Computed values

Calculations on a (100) slab of ordered Sn0.5Ge0.5O2 [No. 119] (5.9 Å film) with r²SCAN yield a conduction band minimum below the vacuum level of 4.83 eV.
Calculations on a (10-10)-oriented film of InSb (about 12 Å thick, with P for the outermost Sb) with PBE+D3 yield a conduction band minimum below the vacuum level of 4.48 eV.
Calculations on a (10-10)-oriented film of AlAs (about 14 Å thick, with N for the outermost As) with HSE06@PBE yield a conduction band minimum below the vacuum level of 3.44 eV.
Calculations on a (010) slab of Cd3SeTe2 [No. 44] (6.9 Å film) with PBEsol yield a conduction band minimum below the vacuum level of 4.03 eV.